Formula & System & Theory & Mean bond length from Bi to the ligand's ring N [Å] & Mean bond length from Bi to hydroxide [Å] & Mean bond length from Bi to water [Å] & Number of hydrogen bonds donated to the outer waters & Number of hydrogen bonds accepted from the outer waters \\
\hline
aqueous species Bi(C6H5N3)(OH)(H2O)6²⁺ & dodecahedral, singlet, ligand bound by 1 ring N, protonated at ring N; ligand, in any protonation state: benzotriazole & B3LYP-D4/C-PCM with 12 explicit outer waters & 2.747 & 2.247 & 2.588 & 10 & 5 \\